formula, space group, theory, remark, ΔE_mix vs. R3̄m SrGeF and R3̄m SrSiF [meV/atom]
ordered SrSi₀.₇₅Ge₀.₂₅F, "Pm, monoclinic", HSEsol, doubtful: it includes the strain energy of another functional's geometry, 1.512
Sr2SiGeF2, Cm, AM05, doubtful: it includes the strain energy of another functional's geometry, 6.067
ordered SrSi₀.₂₅Ge₀.₇₅F, "Pm, monoclinic", HSEsol, doubtful: it includes the strain energy of another functional's geometry, 1.570